DFT results

| formula | case | theory | remark | result |
|---|---|---|---|---|
| reaction Al(N(CH3)2)F2* → Al(N(CH3)2)F* + F* on Al-terminated D023-ZrAl3(110) | - | optB88-vdW//rev-vdW-DF2 | the same calculation in rev-vdW-DF2 missed its lab check | activation barrier relative to the adsorbed reactant 0.49 eV; transition-state energy referenced to the vapor-phase reactant -2.20 eV |
| elementary step BF₃* + * → BF₂* + F* on Rh(100) | - | rev-vdW-DF2 | this method missed its lab check | activation barrier relative to the adsorbed reactant 0.74 eV; transition-state energy referenced to the vapor-phase reactant 0.54 eV |
| the reaction SiF2CH3* → SiFCH3* + F* on Si-terminated HfSi(210) (axes b < c < a) | - | RPBE//rev-vdW-DF2 | - | activation barrier relative to the adsorbed reactant 0.19 eV |
| loss of one H atom from adsorbed CH₃N(CH)CH₂ to the Al/Ru-terminated RuAl(110) surface, leaving CH₃N(CH)CH* and H* | - | rev-vdW-DF2 | this method missed its lab check | activation barrier relative to the adsorbed reactant 0.29 eV |
| reaction CCCCC* → CCC* + C2* on Al/Cu-terminated η2-CuAl(001) (axes b < c < a) | - | r2SCAN+rVV10//rev-vdW-DF2 | the same calculation in rev-vdW-DF2 missed its lab check; the barrier may be far too high, as the path may not begin at the reactant's lowest pose | activation barrier relative to the adsorbed reactant 1.50 eV |
| the reaction TaBr* → Ta* + Br* on Al-terminated Al3Ta(110) precovered with 2.9 I per nm² | 1.4 nm² cell | r2SCAN+rVV10//rev-vdW-DF2 | the same calculation in rev-vdW-DF2 missed its lab check on clean surfaces' barriers; an adsorbed state may be short-lived | activation barrier relative to the adsorbed reactant 0.39 eV; reverse activation energy relative to the separately adsorbed products 0.24 eV |
| loss of one O atom from adsorbed CH₃CCHC(CH₃)O to the Co/Si-terminated CoSi₂(110) surface, leaving CH₃CCHCCH₃* and O* | - | optB88-vdW//rev-vdW-DF2 | the same calculation in rev-vdW-DF2 missed its lab check | activation barrier relative to the adsorbed reactant 0.64 eV |
| SiHI₂* dissociation to SiHI* and I* on C54-phase TiSi₂(131) with mixed Si/Ti termination (indexed with a < b < c) | - | RPBE//rev-vdW-DF2 | - | activation barrier relative to the adsorbed reactant 0.07 eV |
| the reaction Ni(tmeda)Cl2* → Ni(tmeda)Cl* + Cl* on Al/Ni-terminated NiAl(110) precovered with 21.9 Ni per nm² | 1.64 nm² cell, tmeda: tetramethylethylenediamine | rev-vdW-DF2 | this method missed its lab check on clean surfaces' barriers; the program warned about an electronic state; an adsorbed state may be short-lived; further bonds break past the saddle | activation barrier relative to the adsorbed reactant 0.05 eV |
| reaction SiH3Cl* → SiH2Cl* + H* on Si-terminated tetragonal MoSi2(112) precovered with 3.6 (Cp) per nm² | supercell area of 1.65 nm² | optB88-vdW//rev-vdW-DF2 | the same calculation in rev-vdW-DF2 missed its lab check on clean surfaces' barriers; the layer rearranges into a higher form than its reference, and a lower one may exist; the search may have missed a lower arrangement of the layer | activation barrier relative to the adsorbed reactant 0.97 eV; reverse activation energy relative to the separately adsorbed products 0.90 eV; transition-state energy referenced to the vapor-phase reactant 0.57 eV |
| Si₃H₈* → SiH₃SiH₂SiH₂* + H* on the Si-terminated NbSi₂(101̄2) surface with 3.9 N(CH₃)₂/nm² preadsorbed | supercell area of 1.53 nm² | RPBE//rev-vdW-DF2 | an adsorbed state may be short-lived; it may split as it lands; the surface itself rearranges; the layer rearranges into a higher form than its reference, and a lower one may exist; the reactant is unbound in this method, so this means little | activation barrier relative to the adsorbed reactant 1.07 eV |
| C–O cleavage step CO(a) → C(a) + O(a) on the Ir(111) facet precovered by CO at a surface density of 7.8 per nm² | supercell area of 1.03 nm² | RPBE//rev-vdW-DF2 | the layer rearranges into a higher form than its reference, and a lower one may exist | activation barrier relative to the adsorbed reactant 3.65 eV; reverse activation energy relative to the separately adsorbed products 1.84 eV; transition-state energy referenced to the vapor-phase reactant 2.69 eV; ΔEa,app (covered − clean), with gas-phase reference states 1.00 eV |
| elementary step Ru(acac)* → Ru(CH₃C(O)CHC(CH₂)O)* + H* on the Ru(101̄1) surface | acac: acetylacetonate | optB88-vdW//rev-vdW-DF2 | the same calculation in rev-vdW-DF2 missed its lab check; close to its periodic image, so may depend on the cell's size | activation barrier relative to the adsorbed reactant 0.34 eV |
| elementary step SiHCl₃* → SiCl₃* + H* on δ-phase Ni₂Si(100) in the b < a < c axis setting (Ni termination) with Cl pre-adsorbed at 5.7 per nm² | supercell area of 1.05 nm² | optB88-vdW//rev-vdW-DF2 | the same calculation in rev-vdW-DF2 missed its lab check on clean surfaces' barriers | activation barrier relative to the adsorbed reactant 0.18 eV; transition-state energy referenced to the vapor-phase reactant -0.75 eV; ΔEa,app (covered − clean), with gas-phase reference states 0.73 eV |
| the reaction Hf(HN(CH3)2)(N(CH3)2)(NH2)* → Hf(N(CH3)2)(NH2)* + HN(CH3)2* on Hf/N-terminated HfN(100) | - | RPBE//rev-vdW-DF2 | the barrier may be too low, as DFT didn't follow the whole path | activation barrier relative to the adsorbed reactant 0.55 eV |
| *MoO₂Br₂ → *MoOBr₂ + *O on Mo(321) predosed with silicon to 5.4 atoms nm⁻² | supercell area of 1.11 nm² | rev-vdW-DF2 | this method missed its lab check on clean surfaces' barriers; it may split as it lands | activation barrier relative to the adsorbed reactant 0.35 eV |